PBEsol predicts that lithium chromium bromide (LiCrBr4) (No. 82) has a density of states N(E) averaged over approximately E_F ± 0.4 eV of 0.475 states/eV per atom, a maximum zone-centre phonon frequency ω_max of the modelled cell of 348.1 cm⁻¹ and a largest local spin magnetic moment μ_spin of 2.768 μ_B. HSE06 gives intermetallic Ta2NiAl3 (No. 194) (at 5 GPa) a density of states N(E) averaged over approximately E_F ± 0.4 eV of 0.284 states/eV per atom. r2SCAN-L gives Ga2InPSb2 (No. 8) a density of states N(E) averaged over approximately E_F ± 0.4 eV of 0.083 states/eV per atom. r2SCAN gives yttrium zinc platinum germanide (YZnPtGe2) (No. 22) a density of states N(E) averaged over approximately E_F ± 0.4 eV of 0.197 states/eV per atom and a maximum zone-centre phonon frequency ω_max of the modelled cell of 281.6 cm⁻¹. HSE06 predicts that LiAg3O2 (Pn-3m) has a density of states N(E) averaged over approximately E_F ± 0.4 eV of 0.346 states/eV per atom. BEEF-vdW gives Mn2Ni3Cu (P4/mmm) a density of states N(E) averaged over approximately E_F ± 0.4 eV of 0.954 states/eV per atom and a largest local spin magnetic moment μ_spin of 3.152 μ_B. PBEsol predicts that MgLaScZrO (Pmmm) has a density of states N(E) averaged over approximately E_F ± 0.4 eV of 0.766 states/eV per atom and a maximum zone-centre phonon frequency ω_max of the modelled cell of 431.7 cm⁻¹. AM05 gives gold lead bismuth antimonide (Au4Pb4BiSb3) (No. 215) (remark: doubtful) a density of states N(E) averaged over approximately E_F ± 0.4 eV of 0.329 states/eV per atom. HSE06 gives lanthanum nickel silicide (LaNiSi) (No. 43) a density of states N(E) averaged over approximately E_F ± 0.4 eV of 0.553 states/eV per atom. HSE06 gives Ba6NaCd2In3 (Immm) a density of states N(E) averaged over approximately E_F ± 0.4 eV of 0.710 states/eV per atom. PBEsol gives Al4Ba2Ga3InSr2 (No. 107) (shear strain of +3% between the [110] and [001] directions) a density of states N(E) averaged over approximately E_F ± 0.4 eV of 0.367 states/eV per atom, an elastic strain energy of 1.856 meV/atom and a shearing stress of 0.740 GPa. LDA gives intermetallic Pd2CuAl (No. 69) a density of states N(E) averaged over approximately E_F ± 0.4 eV of 0.264 states/eV per atom. WC gives intermetallic IrPt5 (No. 123) a density of states N(E) averaged over approximately E_F ± 0.4 eV of 1.438 states/eV per atom. r2SCAN predicts that SSc2Se3Y2 (No. 6) has a density of states N(E) averaged over approximately E_F ± 0.4 eV of 0.366 states/eV per atom, a maximum zone-centre phonon frequency ω_max of the modelled cell of 324.1 cm⁻¹ and a mixing enthalpy with respect to R3m YScSe2 and R3m YScS2 of -15.02 meV/atom. LDA gives GaB2N2P (P3m1) a density of states N(E) averaged over approximately E_F ± 0.4 eV of 0.103 states/eV per atom. r2SCAN gives AlB5P5As (Pm) (-1% uniaxial strain along [010]) a density of states N(E) averaged over approximately E_F ± 0.4 eV of 0.059 states/eV per atom, an elastic strain energy of 1.299 meV/atom and an axial stress under uniaxial loading (tensile positive) of -2.857 GPa. vdW-DF-cx gives CN5Nb6 (No. 187) a density of states N(E) averaged over approximately E_F ± 0.4 eV of 0.298 states/eV per atom. r2SCAN gives intermetallic CuAuAg4 (No. 12) a density of states N(E) averaged over approximately E_F ± 0.4 eV of 0.251 states/eV per atom and a maximum zone-centre phonon frequency ω_max of the modelled cell of 180.1 cm⁻¹. PBEsol gives BiO4S4Sb3 (No. 38) a density of states N(E) averaged over approximately E_F ± 0.4 eV of 0.104 states/eV per atom and a maximum zone-centre phonon frequency ω_max of the modelled cell of 511.5 cm⁻¹. PBEsol gives Sc2C (Fd-3m) (on the lattice of Hf2C) a density of states N(E) averaged over approximately E_F ± 0.4 eV of 0.777 states/eV per atom. HSEsol gives Ge4Pb3Sn5 (No. 8) a density of states N(E) averaged over approximately E_F ± 0.4 eV of 0.099 states/eV per atom. HSE06 gives vanadium tungsten phosphide (VWP2) (No. 164) a density of states N(E) averaged over approximately E_F ± 0.4 eV of 0.324 states/eV per atom. HSE06 predicts that Rh2In3Sn (Fmm2) has a density of states N(E) averaged over approximately E_F ± 0.4 eV of 0.365 states/eV per atom and a maximum zone-centre phonon frequency ω_max of the modelled cell of 224.9 cm⁻¹. vdW-DF-cx gives TaAl2 (P4/mmm) a density of states N(E) averaged over approximately E_F ± 0.4 eV of 0.652 states/eV per atom.